Q: What does r2SCAN+D3(BJ) give for the (110) Pd$_{3}$Sc$_{2}$Y surface [P4/mmm, No. 123] (t$_{film}$ = 7.1 Å)?
A: The surface energy γ is 1.48 J m-2.

Q: What does MACE-MPA-0 (machine-learned potential) give for the (001) O$_{4}$SbSc surface [P2$_{1}$/c, No. 14] (t$_{film}$ = 10.5 Å)?
A: The surface energy γ is 1.27 J m-2.

Task: estimate the SG4 result for the (010) CoSiZr surface [P2$_{1}$/m, No. 11] (t$_{film}$ = 7.5 Å) (remark: doubtful: it includes the strain energy of another functional's geometry).
Answer: surface energy γ 2.72 J m-2

Task: estimate the hybrid DFT (HSE06) result for the (110) Ga$_{2}$LaSc surface [Fm-3m, No. 225] (t$_{film}$ = 10.0 Å) (remark: doubtful: it includes the strain energy of another functional's geometry).
Answer: surface energy γ 0.98 J m-2

Q: What does vdW-DF give for the (110) Cu$_{4}$Pt$_{5}$W surface [P4/mmm, No. 123] (t$_{film}$ = 5.9 Å) (remark: doubtful: it includes the strain energy of another functional's geometry)?
A: The surface energy γ is 1.86 J m-2.

Task: estimate the PET-OMat-S+D3(BJ) (machine-learned potential) result for the (110) ZB InP surface (t$_{film}$ = 18.7 Å).
Answer: surface energy γ 0.81 J m-2
As measured, it has a surface energy of 0.86 J/m² ((110) face, fracture surface energy).

Task: estimate the PET-OMat-S (machine-learned potential) result for the (110) Ag$_{4}$NiSc$_{5}$ surface [P4/mmm, No. 123] (t$_{film}$ = 4.6 Å).
Answer: surface energy γ 1.00 J m-2

Task: estimate the r2SCAN+SOC result for the (100) Cu$_{2}$Si$_{2}$Y surface [I4/mmm, No. 139] (t$_{film}$ = 7.9 Å).
Answer: surface energy γ 1.78 J m-2

Q: What does SevenNet-0 (machine-learned potential) give for the (11-20) CeGa$_{2}$ surface [P6/mmm, No. 191] (t$_{film}$ = 4.2 Å)?
A: The surface energy γ is 0.94 J m-2.

Q: What does DFT (PBEsol) give for the (001) surface of YZr2N3 [I4/mmm] (20.9 Å film)?
A: The surface energy γ is 1.71 J m-2.

Q: What does DFT (PBEsol) give for the (100) surface of YIn6 [P4/nbm] (9.8 Å film)?
A: The surface energy γ is 0.76 J m-2.

Task: estimate the DFT-LDA result for the (001) N$_{4}$TaZr$_{4}$ surface [I4/m, No. 87] (t$_{film}$ = 9.2 Å) (remark: doubtful: it includes the strain energy of another functional's geometry).
Answer: surface energy γ 1.92 J m-2